HSE06 gives a substitutional Hg impurity at the Ag site (HgAg) in Sr₄PtAg (space group P4/mmm) (on 1 of 4 sublattice sites) (remark: doubtful: it includes the strain energy of another functional's geometry) a substitution energy of -0.4 eV.
r2SCAN predicts that Nb₂Mo₂CN₃ (space group P2/m) has a lattice constant a of 5.102 Å, a lattice constant b of 2.946 Å and a lattice constant c of 5.519 Å.
PBEsol predicts that substitutional Al (AlSb) in rhombohedral Sb (on 1 of 32 sublattice sites) has a lattice constant a of 4.278 Å, a lattice constant c of 11.13 Å, a mean distance from the doped site to its 6 nearest neighbours of 2.970 Å and a change in volume per atom of -1.185 %.
HSE06 gives a neutral Ta vacancy in HfTa2C2 (space group Immm) (35-atom cell) a density of states within about 0.4 eV of the Fermi level of 0.272 states/eV per atom.
MACE-MPA-0+D3(BJ) (machine-learned potential) gives a neutral Cs interstitial (Csᵢ) in CsCuSe (space group Cmcm) (pure-element reservoirs, 36-atom supercell) a defect formation energy of -0.2 eV.
PBEsol gives the (110) surface of TiPd3Zn2 (space group P4/mmm) (8.1 Å film) a net moment of 0.0 μB per atom.
sX-LDA predicts that the (001) surface of ZrF4 (space group P21/c) (7.7 Å film) has a theoretical band gap of 7.3 eV.
GAM predicts that Cs2Pb2STe2 (space group C2/m) (remark: doubtful: it includes the strain energy of another functional's geometry) has an energy of formation of -0.6 eV per atom.
r2SCAN predicts that a substitutional As impurity at the O site (AsO) (next to 6 Sr) in BaSr₃O₄ (space group Pm3̄m) (on 1 of 16 sublattice sites) (remark: doubtful: differences from other cells or methods may come from unequal k-meshes, smearings or other settings) has a largest spin moment on one atom of 0.514 μB.
optB86b-vdW predicts that Pd₂AsTe (space group P6̄m2) has a theoretical band gap of 0.0 eV.
optPBE-vdW gives the (111) surface plane of AuCu3-type UPb₃ (film thickness 10.9 Å) (remark: not the ground state; doubtful: the cell isn't fully relaxed) a net moment of 0.7 μB per atom.
N12 gives the (010) surface of CdGePAs (space group Cc) (4.1 Å film) an ionization potential of 5.2 eV.